DFT-r2SCAN predicts that Ni4Ru3 (I4/mmm) has a volume per atom of 11.9 A^3/atom. DFT-r2SCAN predicts that monoclinic Ca$_2$ZrSi$_4$O$_{12}$ (P2$_1$/m) has a volume per atom of 13.5 A^3/atom.